Computed values

With r²SCAN+rVV10, we obtain for Ag₅AuCl₁₂ (P-1) an E_hull of 20 meV atom⁻¹, a cohesion energy of 2.52 eV/atom, a calculated density of 4.42 g cm⁻³ and a formation energy E_f calculated with spin–orbit coupling (SOC) of -0.558 eV/atom.